Simulation summary

diamond cubic Si [Fd-3m], Tl on Si's site, charge 0, spin 1/2, about C3v symmetry, nucleus: Si with 3 Si at 2.32 to 2.35 Å and 1 Tl at 2.53 Å, 4.14 Å from the atom with the most spin, mean of 3 alike / HSE (remark: probably depends on the cell's size; the isotropic part lacks core polarization) / principal ²⁹Si hyperfine value (smallest in size): -4.39 MHz / principal ²⁹Si hyperfine value (middle in size): 6.11 MHz / principal ²⁹Si hyperfine value (largest in size): 6.76 MHz